{"compound": "MgAg2Zn", "space_group": "No. 225", "method": "PET-OMAD-S (machine-learned potential)", "bulk modulus [GPa]": 86}
{"compound": "α-Mg", "measured": "resistivity 4.35 μΩ cm (hcp, 293 K)", "method": "r2SCAN", "phonon-limited resistivity at 300 K [μΩ cm]": 4.1}